DFT results

formula & case & theory & remark & result \\
\hline
solid Ag(C8H23Si3)(C11H20N2) (C8H23Si3 has SMILES CC[Si-]([Si](C)(C)C)[Si](C)(C)C, C11H20N2 has SMILES CC(C)(C)n1[c-][n+](C(C)(C)C)cc1) & molecular crystal, space group P-1, 2 formula units per primitive cell & r2SCAN-D4//rev-vdW-DF2 & the same calculation in rev-vdW-DF2 missed its lab check on differences between like compounds; melting and decomposition are ignored; this method overstates metal-organics' vapor pressures, on average over tenfold; a very soft mode may overstate the entropy and pressure & log10 of the vapor pressure in Pa at 25 °C -4.1; log10 of the vapor pressure in Pa at 125 °C 1.9; log10 of the vapor pressure in Pa at 175 °C 3.8; log10 of the vapor pressure in Pa at 225 °C 5.4; temperature at which the vapour pressure of the solid reaches 1 Torr 404 K \\
solid Sn(C6H12NS2)2(C4H9)2 (C6H12NS2 has SMILES CCCCN(C)C(=S)[S-], C4H9 has SMILES [CH2-]CCC) & molecular crystal, space group C2/c, 2 formula units per primitive cell & r2SCAN-D4//rev-vdW-DF2 & the same calculation in rev-vdW-DF2 missed its lab check on differences between like compounds; melting and decomposition are ignored; this method overstates metal-organics' vapor pressures, on average over tenfold & log10 of the vapor pressure in Pa at 25 °C -8.0; log10 of the vapor pressure in Pa at 225 °C 3.5; log10 of the vapor pressure in Pa at 275 °C 5.1; log10 of the vapor pressure in Pa at 325 °C 6.4; temperature at which the vapour pressure of the solid reaches 1 Torr 460 K \\
solid Sn(iPr-amd)2 & molecular crystal, space group Pbca, 8 formula units per primitive cell & r2SCAN+rVV10//rev-vdW-DF2 & the same calculation in rev-vdW-DF2 missed its lab check on differences between like compounds; melting and decomposition are ignored & log10 of the vapor pressure in Pa at 25 °C -5.2; log10 of the vapor pressure in Pa at 100 °C -0.7; log10 of the vapor pressure in Pa at 150 °C 1.4; log10 of the vapor pressure in Pa at 200 °C 3.1; temperature at which the vapour pressure of the solid reaches 1 Torr 444 K \\
Mn(CO)₅I(cr) & molecular crystal, space group Cmcm, 2 formula units per primitive cell & r2SCAN+rVV10//rev-vdW-DF2 & the same calculation in rev-vdW-DF2 missed its lab check on differences between like compounds; melting and decomposition are ignored & log10 of the vapor pressure in Pa at -50 °C -2.7; log10 of the vapor pressure in Pa at 0 °C 0.6; log10 of the vapor pressure in Pa at 25 °C 1.9; log10 of the vapor pressure in Pa at 50 °C 2.9; temperature at which the vapour pressure of the solid reaches 1 Torr 304 K \\
solid Cu2(C14H25N2O)2 (C14H25N2O has SMILES COC(=NC1CCCCC1)[N-]C1CCCCC1) & molecular crystal, space group P21/c, 2 formula units per primitive cell & PBE0-D4//rev-vdW-DF2 & the same calculation in rev-vdW-DF2 missed its lab check on differences between like compounds; melting and decomposition are ignored; this method overstates metal-organics' vapor pressures, on average over tenfold; a very soft mode may overstate the entropy and pressure & log10 of the vapor pressure in Pa at 25 °C -8.4; log10 of the vapor pressure in Pa at 225 °C 3.9; log10 of the vapor pressure in Pa at 275 °C 5.6; log10 of the vapor pressure in Pa at 325 °C 7.0; temperature at which the vapour pressure of the solid reaches 1 Torr 453 K \\
solid Cu(C4H2Cl6N3)2 (C4H2Cl6N3 has SMILES N=C(N=C([NH-])C(Cl)(Cl)Cl)C(Cl)(Cl)Cl) & molecular crystal, space group P-1, 1 formula unit per primitive cell & rev-vdW-DF2 & this method missed its lab check on differences between like compounds; melting and decomposition are ignored; this method overstates metal-organics' vapor pressures, on average over tenfold; a very soft mode may overstate the entropy and pressure; this functional's sublimation energies depend on the pseudopotentials & log10 of the vapor pressure in Pa at 25 °C -10.7; log10 of the vapor pressure in Pa at 200 °C 0.3; log10 of the vapor pressure in Pa at 250 °C 2.1; log10 of the vapor pressure in Pa at 300 °C 3.6; temperature at which the vapour pressure of the solid reaches 1 Torr 524 K \\
solid Al(C2H6Te)Cl3 (C2H6Te has SMILES C[Te]C) & molecular crystal, space group Pbcm, 4 formula units per primitive cell & r2SCAN+rVV10//rev-vdW-DF2 & the same calculation in rev-vdW-DF2 missed its lab check on differences between like compounds; melting and decomposition are ignored & log10 of the vapor pressure in Pa at 25 °C -1.2; log10 of the vapor pressure in Pa at 50 °C 0.1; log10 of the vapor pressure in Pa at 100 °C 2.2; log10 of the vapor pressure in Pa at 150 °C 3.9; temperature at which the vapour pressure of the solid reaches 1 Torr 370 K \\
solid Zn(hmds)2 & molecular crystal, space group P21/c, 4 formula units per primitive cell & r2SCAN+rVV10//rev-vdW-DF2 & the same calculation in rev-vdW-DF2 missed its lab check on differences between like compounds; melting and decomposition are ignored; a very soft mode may overstate the entropy and pressure & log10 of the vapor pressure in Pa at 25 °C -0.5; log10 of the vapor pressure in Pa at 75 °C 2.3; log10 of the vapor pressure in Pa at 125 °C 4.3; temperature at which the vapour pressure of the solid reaches 1 Torr 345 K \\